Calculated properties

compound, symmetry, method, formation energy per atom [eV/atom]
CdTe2, Pnnm, r2SCAN+rVV10, -0.26
K2GeH2, P-1, r²SCAN, -0.13